{"formula": "Ca2Cu3AgGe4", "sg": "P-4m2", "xc": "DFT (r2SCAN)", "shear modulus [GPa]": 29.0, "Young's modulus [GPa]": 78.0, "Poisson ratio": 0.34, "density [g/cm³]": 6.17, "hydrostatic bulk modulus [GPa]": 82.4, "universal anisotropy index": 0.11}
{"formula": "orthorhombic YAg5Zn2", "sg": "Immm, No. 71", "xc": "DFT (r2SCAN)", "shear modulus [GPa]": 21.7, "Young's modulus [GPa]": 60.2, "Poisson ratio": 0.38, "density [g/cm³]": 8.42, "hydrostatic bulk modulus [GPa]": 83.5, "universal anisotropy index": 4.1}